DFT results

[DFT (PBEsol)] SbFeO3 [R3c, No. 161], -0.5% (0001) biaxial strain: ε⊥ (normal to the (0001) plane) = 0.183 %
[DFT (r2SCAN)] hcp Ru, +2.25% (0001) biaxial strain (remark: without LO-TO splitting): maximum zone-center phonon frequency (no LO-TO splitting) = 265 1/cm
[MACE-MPA-0 (machine-learned potential)] RbLaMn4As4 [C2/m, No. 12]: average volume per atom = 19.6 A^3/atom
[DFT (PBEsol)] Ag4In [P-6m2, No. 187], +1.2% (0001) biaxial strain: unit cell dimension a = 3.023 angstrom, unit cell dimension c = 22.94 angstrom, mass per unit volume = 9.996 g cm⁻³, average nearest-neighbor distance = 2.870 angstrom, minimum first-shell distance around Ag = 2.836 angstrom, maximum first-shell Ag–neighbour separation r_max = 3.023 angstrom
[rev-vdW-DF2] TiNiP2S6 [C2]: average nearest-neighbor distance at the 6-coordinate Ti site = 2.477 angstrom
[DFT (PBE)] GeSiN2 [Ima2, No. 46], at a pressure of 2.5 GPa: average volume per atom = 11.5 A^3/atom
[PET-OMat-S (machine-learned potential)] tetragonal BaFe2As2 [I4/mmm], -0.8% uniaxial strain along [001]: strain energy Es = 0.159 meV per atom, uniaxial stress (tension positive) = -0.294 GPa
[DFT (r2SCAN)] β-Y2Si2O7, uniaxial strain ∥ [001]: +2%: strain energy Es = 1.868 meV per atom, uniaxial stress (tension positive) = 2.519 GPa
[PET-MAD-S 1.6 (machine-learned potential)] SrMgCl4 [R-3m]: elastic stiffness coefficient c11 = 40.26 GPa, elastic stiffness coefficient c12 = 43.63 GPa, elastic stiffness coefficient c13 = 37.55 GPa, elastic stiffness coefficient c33 = 54.26 GPa, elastic stiffness coefficient c44 = 25.21 GPa
[r²SCAN+rVV10] VRe4 [Fmmm, No. 69]: D(E) averaged from about 0.2 eV below to about 0.2 eV above EF = 0.854 states/eV per atom
[SevenNet-l3i5 (machine-learned potential)] Ti4VCN4 [R3m, No. 160]: G_VRH = 121.4 GPa, Young's modulus E in the Hill approximation = 318.0 GPa, elastic stiffness coefficient c11 = 424.8 GPa, elastic stiffness coefficient c12 = 189.7 GPa, elastic stiffness coefficient c13 = 208.8 GPa, elastic stiffness coefficient c33 = 450.2 GPa
[BLYP] ZrTiIr4 [F-43m, No. 216], at a pressure of 15 GPa: computed electronic band gap = 0.00 eV
[DFT (r2SCAN)] zinc-blende AlSb: mean high-frequency relative permittivity = 10.21, zero-frequency electronic refractive index (directional average) = 3.195, signed birefringence (nε − nω) = 0.000 [experiment: electronic permittivity = 10.24 (cubic), refractive index = 3.4 (zincblende, at 785 nm)]
[DFT (PBE)] chalcopyrite CdGeP2 [I-42d]: direction-averaged hole mass mh (harmonic mean) = 0.158 m_0
[DFT-LDA] cubic diamond (C): direction-averaged hole mass mh (harmonic mean) = 0.348 m_0 [experiment: hole mass = 0.75 m_e (diamond, Hall effective mass)]
[GW (G0W0 from PBEsol)] zinc-blende CuCl [F-43m, No. 216]: computed minimum direct band gap = 1.403 eV [experiment: band gap = 3.4 eV (sphalerite, 4.2 K, direct)]
[DFT (r2SCAN)] BaPbTi2O6 [P4/mmm, No. 123]: computed minimum direct band gap = 1.932 eV
[DFT (r2SCAN)] HfNbTa2Si2 [Amm2, No. 38], at a pressure of 6 GPa: average volume per atom = 16.4 A^3/atom
[DFT (r2SCAN)] Na5MnF8 [C2/m, No. 12]: highest spin moment of any atom = 3.750 μB
[WC] PdCoOSe [R3m, No. 160], uniaxial strain ∥ [0001]: +0.75%: computed electronic band gap = 0.00 eV
[DFT (PBE)] ZrTiSi2O8 [P3, No. 143]: computed electronic band gap = 4.12 eV
[PET-OMat-S (machine-learned potential)] Cs3BiSbI9 [P3m1, No. 156]: heat of formation = -1.07 eV atom⁻¹
[DFT (PBE)] GeSc2S2Te2 [Imm2, No. 44]: heat of formation = -1.02 eV atom⁻¹
[DFT-LDA] CaZnO2 [Cmmm, No. 65]: direction-averaged hole mass mh (harmonic mean) = 3.639 m_0